Computed values

Crystal, Space group, Theory, Result
triclinic Ag3Cu3P2S8, P1, "derived from AMSET without the carriers' screening of phonons (r2SCAN's bands fitted to HSE06's, with spin-orbit coupling), and from the phonons' Boltzmann equation (r2SCAN)", maximum p-type thermoelectric figure of merit at 600 K (κ_L scaled from 300 K) 0.68
hexagonal HfBeSi, P6_3/mmc, PBEsol, K_0 154 GPa
trigonal MgZn2P2, P-3m1, HSE06, theoretical bandgap energy 1.25 eV
orthorhombic Cs4FeSbO6, Amm2, r2SCAN+U, maximum local magnetic moment 3.70 Bohr magnetons; volume magnetization μ_0M 0.00 T; energy advantage of parallel spin alignment over the best alternative arrangement -8 meV per magnetic atom
trigonal Al2SeO6, P321, r²SCAN, formation enthalpy -2.09 eV/atom
Ti4SnC3, P63/mmc, PBEsol, calculated density 5.89 g/cm^3; formation energy ΔE_cp relative to the most competing phases 2 meV per atom; DOS at E_F 0.32 per eV per atom
rhombohedral K4Zn7Sn6Sb10, R3c, HSE06, atomic volume 30.9 Å3/atom
orthorhombic Al2TiO5, Pnma, HSE06, theoretical bandgap energy 4.52 eV